We ran r²SCAN with HSE06 band edges on Ag in an interstitial position in monoclinic HfO₂ (remark: a lower state may be missing; the carriers may be the host's own) and found that its ZPL energy for electron capture by the +2 charge state is 4.08 eV, its reorganisation energy λ for electron capture by a centre of charge +2 is 1.33 eV, its mean phonon energy ħω for electron capture at q = +2 is 56 meV, its classical CC-diagram barrier to nonradiative electron trapping by a defect of charge +2 is 1.42 eV and its emission linewidth at 300 K for electron capture by the +2 charge state is 0.72 eV.
When K in an interstitial position in t-ZrO₂ is calculated with r²SCAN with HSE06 band edges (remark: a lower state may be missing; the carriers may be the host's own), the E_ZPL (hole capture, initial charge 0) is 4.86 eV, the relaxation energy for hole capture in charge state 0 is 0.45 eV, the average phonon energy ⟨ħω⟩ for hole trapping at a defect of charge 0 is 77 meV, the Huang–Rhys factor S (lower bound, hole capture, q = 0) is 5.8, the ΔEb (classical, nonradiative hole capture, q = 0) is 10.84 eV and the PL band width W(300 K) for hole capture by the 0 state is 0.46 eV.
When C in an interstitial position in ordered In₀.₁₂₅Al₀.₈₇₅N [Cm] (an ordered alloy) is calculated with r²SCAN with HSE06 band edges (remark: a lower state may be missing), the ZPL energy for electron capture by the +2 charge state is 2.61 eV, the reorganisation energy λ for electron capture by a centre of charge +2 is 1.44 eV, the mean phonon energy ħω for electron capture at q = +2 is 104 meV, the classical CC-diagram barrier to nonradiative electron trapping by a defect of charge +2 is 0.24 eV and the emission linewidth at 300 K for electron capture by the +2 charge state is 0.93 eV.
When interstitial C in 2H-WS2 [P63/mmc] is calculated with DD-RSH-CAM (remark: a lower state may be missing; this method missed its lab check on levels), the ZPL energy for electron capture by the 0 charge state is 0.90 eV, the reorganisation energy λ for electron capture by a centre of charge 0 is 0.49 eV, the mean phonon energy ħω for electron capture at q = 0 is 28 meV, the lower limit on the Huang–Rhys factor for electron capture by a center of charge 0 is 17.8, the classical CC-diagram barrier to nonradiative electron trapping by a defect of charge 0 is 0.09 eV and the luminescence band maximum for radiative capture of an electron by the defect with charge 0 is 0.41 eV.
We ran r²SCAN with HSE06 band edges on substitutional Pd on the Ga site in alpha-Ga₂O₃ [R3̄c] and found that its E_ZPL (hole capture, initial charge 0) is 2.97 eV, its relaxation energy for hole capture in charge state 0 is 1.06 eV, its average phonon energy ⟨ħω⟩ for hole trapping at a defect of charge 0 is 61 meV, its Huang–Rhys factor S (lower bound, hole capture, q = 0) is 17.3, its ΔEb (classical, nonradiative hole capture, q = 0) is 0.85 eV and its PL band width W(300 K) for hole capture by the 0 state is 0.66 eV.
We ran r²SCAN with HSE06 band edges on substitutional Mo on the In site in bixbyite In₂O₃ [Ia3̄] (on the 24d site with 6 O neighbours at a mean 2.19 Å) (remark: a lower state may be missing) and found that its E_ZPL (hole capture, initial charge +2) is 1.79 eV, its relaxation energy for hole capture in charge state +2 is 0.77 eV, its average phonon energy ⟨ħω⟩ for hole trapping at a defect of charge +2 is 71 meV, its Huang–Rhys factor S (lower bound, hole capture, q = +2) is 10.8, its ΔEb (classical, nonradiative hole capture, q = +2) is 0.33 eV and its PL band width W(300 K) for hole capture by the +2 state is 0.59 eV.
When W in an interstitial position in zinc-blende SiC is calculated with r²SCAN with HSE06 band edges (remark: a lower state may be missing), the E_ZPL (hole capture, initial charge +1) is 1.14 eV, the relaxation energy for hole capture in charge state +1 is 0.34 eV, the average phonon energy ⟨ħω⟩ for hole trapping at a defect of charge +1 is 69 meV, the Huang–Rhys factor S (lower bound, hole capture, q = +1) is 5.0, the ΔEb (classical, nonradiative hole capture, q = +1) is 0.47 eV and the PL band width W(300 K) for hole capture by the +1 state is 0.39 eV.
We ran r²SCAN with HSE06 band edges on interstitial H in Cu2O [Pn-3m] and found that its ZPL energy for electron capture by the +1 charge state is 1.15 eV, its reorganisation energy λ for electron capture by a centre of charge +1 is 0.08 eV and its emission linewidth at 300 K for electron capture by the +1 charge state is 0.15 eV.
When Mn in an interstitial position in β-Si₃N₄ is calculated with DD-RSH-CAM (remark: a lower state may be missing; this method missed its lab check on levels), the E_ZPL (hole capture, initial charge +1) is 4.33 eV, the relaxation energy for hole capture in charge state +1 is 0.65 eV, the average phonon energy ⟨ħω⟩ for hole trapping at a defect of charge +1 is 93 meV, the Huang–Rhys factor S (lower bound, hole capture, q = +1) is 7.0, the ΔEb (classical, nonradiative hole capture, q = +1) is 5.22 eV and the emission peak energy for radiative hole capture in charge state +1 is 3.68 eV.
We ran r²SCAN with HSE06 band edges on substitutional Ni on the Ga site in GaP (remark: this method missed its lab check on levels) and found that its ZPL energy for electron capture by the 0 charge state is 1.60 eV, its reorganisation energy λ for electron capture by a centre of charge 0 is 0.22 eV, its mean phonon energy ħω for electron capture at q = 0 is 28 meV, its lower limit on the Huang–Rhys factor for electron capture by a center of charge 0 is 7.7, its classical CC-diagram barrier to nonradiative electron trapping by a defect of charge 0 is 2.20 eV and its emission linewidth at 300 K for electron capture by the 0 charge state is 0.26 eV.
We ran r²SCAN with HSE06 band edges on N in an interstitial position in Si (remark: a lower state may be missing) and found that its ZPL energy for electron capture by the +1 charge state is 0.64 eV.
We ran r²SCAN with HSE06 band edges + a polaron self-interaction correction on substitutional Ti on the Ga site in GaN (remark: this method missed its lab check on levels) and found that its E_ZPL (hole capture, initial charge 0) is 2.93 eV, its relaxation energy for hole capture in charge state 0 is 0.56 eV, its average phonon energy ⟨ħω⟩ for hole trapping at a defect of charge 0 is 79 meV, its Huang–Rhys factor S (lower bound, hole capture, q = 0) is 7.1, its ΔEb (classical, nonradiative hole capture, q = 0) is 2.49 eV and its PL band width W(300 K) for hole capture by the 0 state is 0.52 eV.
When B on O's site in MgO [Fm-3m] is calculated with r²SCAN with HSE06 band edges (remark: an unsure finite-size correction), the ZPL energy for electron capture by the +4 charge state is 4.91 eV, the reorganisation energy λ for electron capture by a centre of charge +4 is 1.46 eV, the mean phonon energy ħω for electron capture at q = +4 is 86 meV, the lower limit on the Huang–Rhys factor for electron capture by a center of charge +4 is 16.9, the classical CC-diagram barrier to nonradiative electron trapping by a defect of charge +4 is 2.04 eV and the emission linewidth at 300 K for electron capture by the +4 charge state is 0.87 eV.
We ran r²SCAN with HSE06 band edges on substitutional Au on the Zn site in ZnO (remark: this method missed its lab check on levels) and found that its E_ZPL (hole capture, initial charge -1) is 1.64 eV, its relaxation energy for hole capture in charge state -1 is 0.46 eV, its average phonon energy ⟨ħω⟩ for hole trapping at a defect of charge -1 is 45 meV, its Huang–Rhys factor S (lower bound, hole capture, q = -1) is 10.3, its ΔEb (classical, nonradiative hole capture, q = -1) is 0.75 eV and its PL band width W(300 K) for hole capture by the -1 state is 0.41 eV.
When substitutional Sb on the Pb site in Pb₂ZrTiO₆ [R3m] (on the 3a site with 9 O neighbours at a mean 2.77 Å) is calculated with r²SCAN with HSE06 band edges (remark: this method missed its lab check on levels), the ZPL energy for electron capture by the +3 charge state is 2.89 eV, the reorganisation energy λ for electron capture by a centre of charge +3 is 1.90 eV, the mean phonon energy ħω for electron capture at q = +3 is 46 meV, the classical CC-diagram barrier to nonradiative electron trapping by a defect of charge +3 is 0.13 eV and the emission linewidth at 300 K for electron capture by the +3 charge state is 0.82 eV.
When substitutional B on the Se site in 2H-WSe₂ is calculated with r²SCAN+rVV10 with HSE06 band edges, the ZPL energy for electron capture by the 0 charge state is 1.20 eV, the reorganisation energy λ for electron capture by a centre of charge 0 is 0.10 eV, the mean phonon energy ħω for electron capture at q = 0 is 45 meV, the lower limit on the Huang–Rhys factor for electron capture by a center of charge 0 is 2.2, the classical CC-diagram barrier to nonradiative electron trapping by a defect of charge 0 is 3.03 eV and the emission linewidth at 300 K for electron capture by the 0 charge state is 0.19 eV.
We ran DD-RSH-CAM on substitutional Si on the O site in cubic Dy₂O₃ and found that its ZPL energy for electron capture by the +5 charge state is 3.37 eV, its reorganisation energy λ for electron capture by a centre of charge +5 is 1.08 eV, its luminescence band maximum for radiative capture of an electron by the defect with charge +5 is 2.29 eV and its emission linewidth at 300 K for electron capture by the +5 charge state is 0.60 eV.
We ran hybrid DFT (HSE06) on interstitial Zn in wurtzite CdS [P63mc] (remark: a lower state may be missing; a charge may not be stable; this method missed its lab check on levels) and found that its E_ZPL (hole capture, initial charge +1) is 1.89 eV, its relaxation energy for hole capture in charge state +1 is 0.74 eV, its average phonon energy ⟨ħω⟩ for hole trapping at a defect of charge +1 is 26 meV, its Huang–Rhys factor S (lower bound, hole capture, q = +1) is 28.9, its ΔEb (classical, nonradiative hole capture, q = +1) is 0.44 eV and its emission peak energy for radiative hole capture in charge state +1 is 1.15 eV.
When Co on Ti's site in tetragonal PbTiO3 [P4mm] is calculated with r²SCAN with HSE06 band edges (remark: this method missed its lab check on levels), the E_ZPL (hole capture, initial charge -2) is 1.66 eV, the relaxation energy for hole capture in charge state -2 is 0.86 eV, the average phonon energy ⟨ħω⟩ for hole trapping at a defect of charge -2 is 59 meV, the Huang–Rhys factor S (lower bound, hole capture, q = -2) is 14.5, the ΔEb (classical, nonradiative hole capture, q = -2) is 0.19 eV and the PL band width W(300 K) for hole capture by the -2 state is 0.59 eV.
When substitutional Pt on the Mo site in 2H-MoS₂ is calculated with r²SCAN+rVV10 with HSE06 band edges, the ZPL energy for electron capture by the 0 charge state is 0.74 eV, the reorganisation energy λ for electron capture by a centre of charge 0 is 0.16 eV, the mean phonon energy ħω for electron capture at q = 0 is 24 meV, the lower limit on the Huang–Rhys factor for electron capture by a center of charge 0 is 6.6, the classical CC-diagram barrier to nonradiative electron trapping by a defect of charge 0 is 0.54 eV and the emission linewidth at 300 K for electron capture by the 0 charge state is 0.22 eV.
We ran DD-RSH-CAM on Hf on Mo's site in 2H-MoTe2 [P63/mmc] and found that its E_ZPL (hole capture, initial charge -2) is 0.66 eV, its relaxation energy for hole capture in charge state -2 is 0.07 eV, its emission peak energy for radiative hole capture in charge state -2 is 0.59 eV and its PL band width W(300 K) for hole capture by the -2 state is 0.14 eV.
We ran hybrid DFT (HSE06) on Cl in an interstitial position in C [Fd3̄m] (remark: a lower state may be missing; this method missed its lab check on levels) and found that its E_ZPL (hole capture, initial charge -1) is 3.03 eV, its relaxation energy for hole capture in charge state -1 is 0.18 eV, its average phonon energy ⟨ħω⟩ for hole trapping at a defect of charge -1 is 117 meV, its Huang–Rhys factor S (lower bound, hole capture, q = -1) is 1.6, its ΔEb (classical, nonradiative hole capture, q = -1) is 11.13 eV and its emission peak energy for radiative hole capture in charge state -1 is 2.85 eV.
We ran DD-RSH-CAM on substitutional Sn on the Mo site in 2H-MoSe₂ and found that its ZPL energy for electron capture by the 0 charge state is 0.88 eV, its reorganisation energy λ for electron capture by a centre of charge 0 is 0.02 eV, its luminescence band maximum for radiative capture of an electron by the defect with charge 0 is 0.86 eV and its emission linewidth at 300 K for electron capture by the 0 charge state is 0.08 eV.
When substitutional Zr on the Ta site in B-Ta₂O₅ is calculated with r²SCAN with HSE06 band edges + a polaron self-interaction correction (remark: a charge may not be stable; this method missed its lab check on levels), the ZPL energy for electron capture by the 0 charge state is 3.92 eV, the reorganisation energy λ for electron capture by a centre of charge 0 is 1.20 eV, the mean phonon energy ħω for electron capture at q = 0 is 54 meV, the lower limit on the Huang–Rhys factor for electron capture by a center of charge 0 is 22.1, the classical CC-diagram barrier to nonradiative electron trapping by a defect of charge 0 is 1.54 eV and the emission linewidth at 300 K for electron capture by the 0 charge state is 0.68 eV.
We ran hybrid DFT (HSE06) on substitutional Ni on the Al site in ordered Ga₀.₁₂₅Al₀.₈₇₅N [Cm] (an ordered alloy, on the 2a site with 4 N neighbours at a mean 1.90 Å) (remark: this method missed its lab check on levels) and found that its ZPL energy for electron capture by the 0 charge state is 3.14 eV, its reorganisation energy λ for electron capture by a centre of charge 0 is 0.66 eV, its mean phonon energy ħω for electron capture at q = 0 is 87 meV, its lower limit on the Huang–Rhys factor for electron capture by a center of charge 0 is 7.5, its classical CC-diagram barrier to nonradiative electron trapping by a defect of charge 0 is 2.35 eV and its luminescence band maximum for radiative capture of an electron by the defect with charge 0 is 2.48 eV.
We ran hybrid DFT (HSE06) on substitutional vanadium on the Si site in Si₂ON₂ [Cmc2₁] (remark: this method missed its lab check on levels) and found that its E_ZPL (hole capture, initial charge -1) is 3.30 eV, its relaxation energy for hole capture in charge state -1 is 0.93 eV, its average phonon energy ⟨ħω⟩ for hole trapping at a defect of charge -1 is 105 meV, its Huang–Rhys factor S (lower bound, hole capture, q = -1) is 8.8, its ΔEb (classical, nonradiative hole capture, q = -1) is 1.53 eV and its emission peak energy for radiative hole capture in charge state -1 is 2.38 eV.
When Ni in an interstitial position in cubic BAs is calculated with DD-RSH-CAM (remark: a lower state may be missing; this method missed its lab check on levels), the E_ZPL (hole capture, initial charge 0) is 1.24 eV, the relaxation energy for hole capture in charge state 0 is 0.09 eV, the emission peak energy for radiative hole capture in charge state 0 is 1.15 eV and the PL band width W(300 K) for hole capture by the 0 state is 0.16 eV.
When substitutional N on the O site in yttrium aluminum garnet (Y₃Al₅O₁₂) is calculated with DD-RSH-CAM (remark: this method missed its lab check on levels), the E_ZPL (hole capture, initial charge -1) is 4.08 eV, the relaxation energy for hole capture in charge state -1 is 1.31 eV, the average phonon energy ⟨ħω⟩ for hole trapping at a defect of charge -1 is 71 meV, the Huang–Rhys factor S (lower bound, hole capture, q = -1) is 18.6, the ΔEb (classical, nonradiative hole capture, q = -1) is 1.46 eV and the emission peak energy for radiative hole capture in charge state -1 is 2.77 eV.
We ran hybrid DFT (HSE06) on Ru on Al's site in zinc-blende AlAs [F-43m] and found that its ZPL energy for electron capture by the +1 charge state is 1.21 eV, its reorganisation energy λ for electron capture by a centre of charge +1 is 0.23 eV, its mean phonon energy ħω for electron capture at q = +1 is 31 meV, its lower limit on the Huang–Rhys factor for electron capture by a center of charge +1 is 7.5, its classical CC-diagram barrier to nonradiative electron trapping by a defect of charge +1 is 1.05 eV and its luminescence band maximum for radiative capture of an electron by the defect with charge +1 is 0.98 eV.
We ran DD-RSH-CAM on substitutional Rh in Ge (remark: an unsure finite-size correction; this method missed its lab check on levels) and found that its ZPL energy for electron capture by the 0 charge state is 0.39 eV.
When Ni in an interstitial position in alpha-BeO is calculated with r²SCAN with HSE06 band edges (remark: a lower state may be missing), the E_ZPL (hole capture, initial charge 0) is 5.00 eV, the relaxation energy for hole capture in charge state 0 is 1.74 eV, the average phonon energy ⟨ħω⟩ for hole trapping at a defect of charge 0 is 83 meV, the ΔEb (classical, nonradiative hole capture, q = 0) is 1.53 eV and the PL band width W(300 K) for hole capture by the 0 state is 0.93 eV.
We ran hybrid DFT (HSE06) on Pd in an interstitial position in α-quartz SiO₂ (remark: a lower state may be missing; this method missed its lab check on levels) and found that its E_ZPL (hole capture, initial charge 0) is 4.34 eV, its relaxation energy for hole capture in charge state 0 is 1.60 eV, its average phonon energy ⟨ħω⟩ for hole trapping at a defect of charge 0 is 67 meV, its ΔEb (classical, nonradiative hole capture, q = 0) is 1.18 eV, its emission peak energy for radiative hole capture in charge state 0 is 2.74 eV and its PL band width W(300 K) for hole capture by the 0 state is 0.83 eV.